When the reaction Ga-O + NH3 → Ga-NH2 + H-O of one molecule with one Ga-O bond in a-InGaZnO4 (one representative site: d(Ga–O) = 1.84 Å, attacked Ga neighbors 4 O, leaving O neighbors 2 Ga + 1 Zn, ∠Ga–O–X = 118°, 122° from this bond) is calculated with transition-state theory on r²SCAN+rVV10 (remark: not checked against measurements; a learned potential made the glass; other bonds change too; may be several orders of magnitude too high; the search is unsure in glasses with a metal; rough, as the saddle's unstable mode wasn't resolved; the attacked bond doesn't fully break; no tunnelling or back reaction), the decadic logarithm of the rate in s⁻¹, normalised per bond, with the dissolved molecules in equilibrium with 1 bar of gas at 25 °C is -30.9.